DFT results

HfIrCu2 (P4/mmm) by r2SCAN → formation energy -0.3 eV atom⁻¹
MnFe2 (Cmcm) by PBEsol → lowest zone-center optical phonon frequency (negative if imaginary) 170.9 cm^-1
Hf2MoPt (P4/mmm) by PET-MAD-S 1.6 (machine-learned potential) → G_VRH 54.96 GPa, Young's modulus (Voigt–Reuss–Hill average) 147.7 GPa, elastic constant C11 224.2 GPa, elastic constant C12 146.8 GPa, elastic constant C13 108.7 GPa, elastic constant C33 239.1 GPa
Zr5VN6 (P-3m1) by HSE06 (remark: not the ground state; doubtful) → electronic density of states near the Fermi level (within about 0.4 eV) 0.345 states/eV per atom
ω-titanium, uniaxial strain ε = +1.5% along [0001] by HSEsol → electronic density of states near the Fermi level (within about 0.2 eV) 0.490 states/eV per atom, ⟨vF⟩ 2.369 10⁵ m/s, strain energy Es 3.698 meV per atom, uniaxial stress (+ tensile, − compressive) 4.271 GPa
Cs3KCu3Ag (Pmm2) by PBEsol → formation energy 0.3 eV atom⁻¹
tetragonal LiYO2 by MACE-MPA-0+D3(BJ) (machine-learned potential) (remark: doubtful: it relaxed to a cell whose proportions differ from the given one's by over 8%) → elastic constant C11 34.40 GPa, elastic constant C12 338.4 GPa, elastic constant C13 57.48 GPa, elastic constant C33 60.77 GPa, elastic constant C44 64.06 GPa
Pb3S2Se (Cmcm) by PBEsol → hole effective mass mh* harmonically averaged over directions 0.280 m_e